First-principles data

Within r2SCAN+rVV10, La₃SnSe₃ (space group R3c) is found to have a computed electronic band gap of 0.0 eV.
Be2(SO4)F2 (space group I-42m) was studied in DD-r2SCANH, where its computed electronic band gap equals 12.3 eV.
Within DFT-HSE06, Ca₃AlN₃ (space group C2/m) is found to have a computed electronic band gap of 2.8 eV.
FrCaBr₃ (space group Pm-3m) was studied in HSEsol, where its computed direct band gap equals 5.57 eV, its ρ equals 4.59 g cm⁻³ and its E_hull (compound itself excluded from the hull) equals -9 meV per atom.
Sr₂HfGeO₆ (space group C2/m) was studied in r2SCAN+rVV10, where its ρ equals 7.11 g cm⁻³, its E_hull (compound itself excluded from the hull) equals -14 meV per atom and its atomization energy per atom equals 6.33 eV per atom.
potassium trichlorostannate (space group P2₁3) was studied in r2SCAN+rVV10, where its volume equals 33 Å³ per atom.
Li₈Hg₃S₇ (space group C2/m) was studied in DFT-r2SCAN, where its volume equals 19 Å³ per atom.
Within r2SCAN+rVV10, NaCaSbTe₃ (space group Cm) is found to have a computed electronic band gap of 1.1 eV.
Li₂MnO₂ (space group P-3m1) was studied in r2SCAN+rVV10, where its largest local moment equals 4.21 Bohr magnetons, its saturation magnetisation μ_0M_s equals 0.00 T and its energetic preference for ferromagnetism over the lowest-lying alternative ordering equals -35 meV per magnetic atom.
Within DFT-r2SCAN, Hf₂TcRu (space group Fm-3m) is found to have a volume of 17 Å³ per atom.
Within DFT-r2SCAN, LaPd (space group Pnma) is found to have a ρ of 7.98 g cm⁻³, an E_hull (compound itself excluded from the hull) of -55 meV per atom, an atomization energy per atom of 4.86 eV per atom and a DOS at the Fermi level of 0.64 per eV per atom.
CdPt₃S₄ (space group Pmmm) was studied in DFT-r2SCAN, where its ρ equals 8.33 g cm⁻³, its E_hull (compound itself excluded from the hull) equals 98 meV per atom and its atomization energy per atom equals 4.25 eV per atom.
Within r2SCAN+U, NaFe3O5 (space group Pnnm) is found to have a magnetization M of 0.0 μ_B/atom.
SmNiO₂(OH) (space group Pmc2₁) was studied in r2SCAN+U (remark: 4f levels left out), where its computed electronic band gap equals 3.7 eV.
CuVO₃ (space group Im-3) was studied in DFT-PBE, where its bulk modulus K equals 223 GPa.
Within DFT-r2SCAN, Tl₄MoO₅ (space group R3) is found to have a magnetization M of 0.0 μ_B/atom.
SrCdGe (space group P63/mmc) was studied in DFT-r2SCAN, where its bulk modulus K equals 44 GPa.
Within DFT-r2SCAN, EuYClF₄ (space group P4/nmm) is found to have a ΔEf of -4.0 eV per atom.
Within r2SCAN+U, MnFeO(BO₃) (space group Pnma) is found to have a volume of 10 Å³ per atom.
Within DFT-HSE06, SrPbF6 (space group P42/mcm) is found to have a computed electronic band gap of 5.5 eV.
SeOBrCl (space group P-1) was studied in DFT-HSE06, where its computed direct band gap equals 3.56 eV.
Within DFT-PBE, CaOs₂B₂ (space group Fddd) (no spin) is found to have a ΔEf of -0.2 eV per atom.
Within DFT-r2SCAN, La₂Rh₂Cd (space group P4/mbm) is found to have a ρ of 8.50 g cm⁻³, an atomization energy per atom of 4.63 eV per atom and a DOS at the Fermi level of 0.66 per eV per atom.
Ba₄FeO₅ (space group Cmcm) was studied in r2SCAN+U, where its computed direct band gap equals 1.98 eV.
Li₂NiH₆ (space group P4₂/mnm) (no spin) was studied in DFT-r2SCAN, where its volume equals 8 Å³ per atom.
Experiment gives MnB (Pnma) a formation enthalpy of -75.3 kJ/mol (298 K). manganese monoboride (space group Pm-3m) was studied in DFT-PBE, where its ΔEf equals 0.0 eV per atom.
ScVRe (space group Cmcm) was studied in DFT-r2SCAN, where its volume equals 17 Å³ per atom.
Within DFT (LDA), LiV4NS4 (space group R-3m) is found to have a ρ of 4.85 g cm⁻³ and a DOS at the Fermi level of 0.84 per eV per atom.
Within DFT-r2SCAN, NiRu₃Rh₂ (space group P-62m) is found to have a volume of 13 Å³ per atom.
Ag₂CuV₂F₁₄ (space group P2₁) was studied in r2SCAN+U+rVV10, where its largest local moment equals 0.72 Bohr magnetons, its saturation magnetisation μ_0M_s equals 0.00 T and its energetic preference for ferromagnetism over the lowest-lying alternative ordering equals -64 meV per magnetic atom.
Mn₂ScNbO₆ (space group R3) was studied in DFT-r2SCAN, where its ΔEf equals -2.8 eV per atom.
Within PBEsol+DMFT at 600 K, BeMnSiO₄ (space group I-4) (double counting: following, kelvin: 600) is found to have a DMFT magnetic-ion character of the band-edge states (lesser of the two edge values, 0 if there is no gap or a broad band defines it) of 57 % and an average long-lived magnetic moment of the Mn atoms from DMFT of 4.9 Bohr magnetons.